- monoclinic HfO2, complex formed by F at the O position and Y at the Hf position (F_O–Y_Hf), ground-state configuration in each charge state: hybrid DFT (HSE06) (remark: the supercell may bias an open shell's anisotropy; not checked against measurements) change in defect formation energy at -1.5% volumetric strain under hydrostatic deformation, charge state +1, Fermi level at the VBM 109 meV, change in defect formation energy at +1.5% volumetric strain under hydrostatic deformation, charge state +1, Fermi level at the VBM -136 meV, ΔE_form (-2% biaxial strain, (001) plane, q = +1, EF at VBM) 179 meV, ΔE_form (+2% biaxial strain, (001) plane, q = +1, EF at VBM) -240 meV, change in defect formation energy at -1% strain under uniaxial stress along [100], charge state +1, Fermi level at the VBM 24 meV, change in defect formation energy at +1% strain under uniaxial stress along [100], charge state +1, Fermi level at the VBM -35 meV
- 4H-SiC, complex formed by Mg at the Si position and Sc at the Si position (Mg_Si–Sc_Si), ground-state configuration in each charge state: hybrid DFT (HSE06) (remark: the spin is unsure; not checked against measurements) change in defect formation energy at -1.5% volumetric strain under hydrostatic deformation, charge state -1, Fermi level at the VBM 365 meV, change in defect formation energy at +1.5% volumetric strain under hydrostatic deformation, charge state -1, Fermi level at the VBM -362 meV, ΔE_form (-2% biaxial strain, (001) plane, q = -1, EF at VBM) 907 meV, ΔE_form (+2% biaxial strain, (001) plane, q = -1, EF at VBM) -1157 meV, change in defect formation energy at -1% strain under uniaxial stress along [100] for charge state -1, most favorable orientation, Fermi level at the VBM 88 meV, change in defect formation energy at +1% strain under uniaxial stress along [100] for charge state -1, most favorable orientation, Fermi level at the VBM -278 meV
- diamond cubic Si in Fd-3m, Zn on Si's site next to interstitial F, in its lowest form at each charge: hybrid DFT (HSE06) ΔEf (q = 0) at a hydrostatic volume change ΔV/V0 = -1.5% 144 meV, ΔEf (q = 0) at a hydrostatic volume change ΔV/V0 = +1.5% -144 meV, change in defect formation energy at -2% biaxial strain in the (001) plane, most favorable orientation, charge state 0 206 meV, change in defect formation energy at +2% biaxial strain in the (001) plane, most favorable orientation, charge state 0 -280 meV, change in defect formation energy at -1% strain under uniaxial stress along [110] for charge state 0, most favorable orientation -4 meV, change in defect formation energy at +1% strain under uniaxial stress along [110] for charge state 0, most favorable orientation -113 meV
- wurtzite GaN, Ir at the Ga position (Ir_Ga), ground-state configuration in each charge state: hybrid DFT (HSE06) (remark: not checked against measurements) change in defect formation energy at -1.5% volumetric strain under hydrostatic deformation, charge state +2, Fermi level at the VBM 92 meV, change in defect formation energy at +1.5% volumetric strain under hydrostatic deformation, charge state +2, Fermi level at the VBM -89 meV, ΔE_form (-2% biaxial strain, (001) plane, q = +2, EF at VBM) 346 meV, ΔE_form (+2% biaxial strain, (001) plane, q = +2, EF at VBM) -69 meV, change in defect formation energy at -1% strain under uniaxial stress along [100] for charge state +2, most favorable orientation, Fermi level at the VBM 132 meV, change in defect formation energy at +1% strain under uniaxial stress along [100] for charge state +2, most favorable orientation, Fermi level at the VBM 14 meV